Simulation summary

Si3N4 (P63/m), at 20 GPa, started as P63/m; PET-MAD-S 1.6 (machine-learned potential); relative enthalpy ΔH vs. the I-43d polymorph 3.69 meV per atom